transition-state theory on PBEsol with r2SCAN+rVV10's prefactor run on one adsorbed Ni atom on an Al(111) substrate (remark: the same calculation in r2SCAN+rVV10 missed its lab check on barriers; only a scale, as the barrier is under 3 kT) finished: adatom hop rate per path along the easy diffusion direction at 250 °C = 3.3e+11 s⁻¹, adatom hop rate per path along the easy diffusion direction at 400 °C = 5.4e+11 s⁻¹
transition-state theory on RPBE with r2SCAN+rVV10's prefactor run on single Ir atom adsorbed on the Mo(110) surface at a biaxial tensile strain of 3% (remark: not checked against measurements) finished: adatom hop rate per path along the easy diffusion direction at 25 °C = 2.3 s⁻¹, adatom hop rate per path along the easy diffusion direction at 100 °C = 520 s⁻¹, adatom hop rate per path along the easy diffusion direction at 250 °C = 240000 s⁻¹, adatom hop rate per path along the easy diffusion direction at 400 °C = 7.4e+06 s⁻¹
transition-state theory on RPBE with PBEsol's prefactor run on a single Cu adatom on Rh(111) under 3% of biaxial compression (remark: not checked against measurements) finished: adatom hop rate per path along the easy diffusion direction at 25 °C = 5.5e+10 s⁻¹
transition-state theory on PBEsol run on single Cu adatom on a pseudomorphic Co overlayer two atomic layers thick on Cu(111) (remark: not checked against measurements; the added element's arrangement is assumed) finished: adatom hop rate per path along the easy diffusion direction at 25 °C = 6.2e+10 s⁻¹
transition-state theory on PBEsol with r2SCAN+rVV10's prefactor run on one adsorbed B atom on an Ir(111) substrate (remark: the same calculation in r2SCAN+rVV10 missed its lab check on barriers) finished: adatom hop rate per path along the easy diffusion direction at 25 °C = 560 s⁻¹, adatom hop rate per path along the easy diffusion direction at 100 °C = 65000 s⁻¹, adatom hop rate per path along the easy diffusion direction at 250 °C = 1.5e+07 s⁻¹, adatom hop rate per path along the easy diffusion direction at 400 °C = 2.9e+08 s⁻¹
transition-state theory on r2SCAN+rVV10 run on single Mo adatom on a pseudomorphic Mo overlayer one atomic layer thick on W(110) (remark: not checked against measurements; the added element's arrangement is assumed) finished: adatom hop rate per path along the easy diffusion direction at 25 °C = 50 s⁻¹, adatom hop rate per path along the easy diffusion direction at 100 °C = 6700 s⁻¹, adatom hop rate per path along the easy diffusion direction at 250 °C = 1.8e+06 s⁻¹, adatom hop rate per path along the easy diffusion direction at 400 °C = 4e+07 s⁻¹
transition-state theory on RPBE with r2SCAN+rVV10's prefactor run on a single Ir adatom on bare TiN(100) (remark: the same calculation in r2SCAN+rVV10 missed its lab check on barriers; the program warned about an electronic state) finished: adatom hop rate per path along the easy diffusion direction at 25 °C = 34000 s⁻¹, adatom hop rate per path along the easy diffusion direction at 100 °C = 1.1e+06 s⁻¹, adatom hop rate per path along the easy diffusion direction at 250 °C = 5.5e+07 s⁻¹, adatom hop rate per path along the easy diffusion direction at 400 °C = 4.8e+08 s⁻¹
transition-state theory on RPBE with r2SCAN+rVV10's prefactor run on a single Ru adatom on Ta(110) with Pd in a quarter of its top layer (remark: not checked against measurements; the added element's arrangement is assumed) finished: adatom hop rate per path along the easy diffusion direction at 25 °C = 2.5e-07 s⁻¹, adatom hop rate per path along the easy diffusion direction at 100 °C = 0.0016 s⁻¹, adatom hop rate per path along the easy diffusion direction at 250 °C = 36 s⁻¹, adatom hop rate per path along the easy diffusion direction at 400 °C = 9300 s⁻¹
transition-state theory on rev-vdW-DF2 with r2SCAN+rVV10's prefactor run on a single Ni adatom on bare NiSi(010), in the setting Pnma, whose b is the shortest axis (remark: the same calculation in r2SCAN+rVV10 missed its lab check on barriers; the thin slab distorts; the surface is metastable, as it has a lower form) finished: adatom hop rate per path along the easy diffusion direction at 25 °C = 1.9e-05 s⁻¹, adatom hop rate per path along the easy diffusion direction at 100 °C = 0.062 s⁻¹, adatom hop rate per path along the easy diffusion direction at 250 °C = 630 s⁻¹, adatom hop rate per path along the easy diffusion direction at 400 °C = 110000 s⁻¹
transition-state theory on r2SCAN+rVV10 run on a single C adatom on Ru(0001) (remark: this method missed its lab check on barriers; the program warned about an electronic state) finished: adatom hop rate per path along the easy diffusion direction at 25 °C = 0.45 s⁻¹, adatom hop rate per path along the easy diffusion direction at 100 °C = 220 s⁻¹, adatom hop rate per path along the easy diffusion direction at 250 °C = 260000 s⁻¹, adatom hop rate per path along the easy diffusion direction at 400 °C = 1.3e+07 s⁻¹
transition-state theory on PBEsol with r2SCAN+rVV10's prefactor run on a single Ag adatom on Ag(111) under 3% of biaxial compression (remark: not checked against measurements; only a scale, as the barrier is under 3 kT) finished: adatom hop rate per path along the easy diffusion direction at 25 °C = 1.9e+11 s⁻¹, adatom hop rate per path along the easy diffusion direction at 100 °C = 2.8e+11 s⁻¹, adatom hop rate per path along the easy diffusion direction at 250 °C = 4.3e+11 s⁻¹, adatom hop rate per path along the easy diffusion direction at 400 °C = 5.5e+11 s⁻¹
transition-state theory on PBEsol with r2SCAN+rVV10's prefactor run on a single Ta adatom on bare AlN(10-10) (remark: the same calculation in r2SCAN+rVV10 missed its lab check on barriers; assumes that the spin changes freely along the path) finished: adatom hop rate per path along the easy diffusion direction at 25 °C = 0.00013 s⁻¹, adatom hop rate per path along the easy diffusion direction at 100 °C = 0.29 s⁻¹, adatom hop rate per path along the easy diffusion direction at 250 °C = 1800 s⁻¹, adatom hop rate per path along the easy diffusion direction at 400 °C = 230000 s⁻¹
transition-state theory on r2SCAN+rVV10 with RPBE's prefactor run on a single Ru adatom on Co(0001) with Ni in a quarter of its top layer (remark: not checked against measurements; the added element's arrangement is assumed; only a scale, as the barrier is under 3 kT) finished: adatom hop rate per path along the easy diffusion direction at 400 °C = 1.6e+11 s⁻¹
transition-state theory on r2SCAN+rVV10 run on single Al adatom on monolayer MoS2 under 1.5% of biaxial tension (remark: this method missed its lab check on barriers; may depend on the cell and k-mesh) finished: adatom hop rate per path along the easy diffusion direction at 25 °C = 9.1e+07 s⁻¹, adatom hop rate per path along the easy diffusion direction at 100 °C = 8e+08 s⁻¹, adatom hop rate per path along the easy diffusion direction at 250 °C = 9.4e+09 s⁻¹, adatom hop rate per path along the easy diffusion direction at 400 °C = 3.7e+10 s⁻¹
transition-state theory on r2SCAN+rVV10 run on adsorbed Mo monomer on the p(2×2) buckled-dimer phase of clean Si(100) (remark: this method missed its lab check on barriers; it lies within the top layers, so is no ordinary adatom; probably depends on the cell's size; assumes that the spin changes freely along the path) finished: adatom hop rate per path along the easy diffusion direction at 25 °C = 2e-09 s⁻¹, adatom hop rate per path along the easy diffusion direction at 100 °C = 5.2e-05 s⁻¹, adatom hop rate per path along the easy diffusion direction at 250 °C = 5.6 s⁻¹, adatom hop rate per path along the easy diffusion direction at 400 °C = 3500 s⁻¹